DFT results

Task: estimate the DFT-r2SCAN result for YPd2Si2 [No. 139].
Answer: highest phonon frequency 450 cm-1, mean phonon frequency 197 cm-1, Debye temperature of the mean phonon frequency 378 K, widest phonon gap 92 cm-1, zero point energy 36.7 meV/atom and isochoric specific heat at 298 K 0.318 J/(g K)

Q: What does DFT-r2SCAN give for RbDy(SO4)2 [No. 52] (temperature: 600 K)?
A: The median speed (heat carriers along the best direction) is 1.9 km/s and the median lifetime (heat carriers along the best direction) is 3.5 ps.

Q: What does r2SCAN+rVV10 give for AgInGeS4 [I-4] (at 600 K)?
A: The lattice thermal conductivity (a) is 0.86 W/(m K), the lattice thermal conductivity (b) is 0.86 W/(m K) and the lattice thermal conductivity (c) is 0.93 W/(m K).

Task: estimate the r2SCAN+U and HSE06 result for SrLaVO4 [No. 107].
Answer: electronic permittivity 4.46, ionic permittivity 20.8, refractive index 2.11, birefringence 0.025, reflectance below the gap 0.128 and electronic polarisability 12.1 Å³ per formula unit

Q: What does DFT-r2SCAN give for Sr6BiAl(BO3)6 [No. 148] (temperature: 600 K)?
A: The frequency below which heat is carried in 100 nm grains (50%) is 53 cm-1 and the frequency below which heat is carried in 100 nm grains (90%) is 215 cm-1.

Task: estimate the DFT-r2SCAN result for LaMnN2 [Pmmn].
Answer: vibrational free energy (50 K) 55 meV/atom, vibrational free energy (100 K) 54 meV/atom, vibrational free energy (200 K) 43 meV/atom, vibrational free energy (298 K) 24 meV/atom, vibrational free energy (600 K) -73 meV/atom and vibrational free energy (1000 K) -258 meV/atom

Q: What does DFT-r2SCAN give for MgGa2SiAs4 [I-42m] (at 600 K)?
A: The frequency below which heat is carried (50%) is 47 cm-1 and the frequency below which heat is carried (90%) is 109 cm-1.

Task: estimate the r2SCAN + SOC result for electron transport in SrZn2WN4 [No. 121].
Answer: highest power factor over relaxation time (300 K) 5.7 ×10¹⁰ W/(m K² s), highest power factor over relaxation time (600 K) 19 ×10¹⁰ W/(m K² s) and highest power factor over relaxation time (900 K) 36 ×10¹⁰ W/(m K² s)